Computed values

We ran r2SCAN+rVV10 on the ligand transfer F* + TiCl4 → Cl* + TiFCl3, which hands Cl to a top Zr atom (originally bonded to 5 F and 3 O; already with 1 Cl in place of as many F) on fluorinated monoclinic ZrO2(-111) surface at a F coverage of 18.0 nm⁻² (1.33 nm^2 surface supercell) (remark: not checked against measurements; the starting surface has a lower form; the surface is metastable, as it has a lower form) and found that its energy of the most strongly bound state found (relative to the separated reactants) is -1.09 eV.
We ran r2SCAN on a freestanding 0.8 nm thick membrane with (11-20) surface orientation, made of Ni2Al3 (space group P-3m1, No. 164) (4-layer slab) and found that its density of states at the Fermi level is 0.368 states/(eV atom).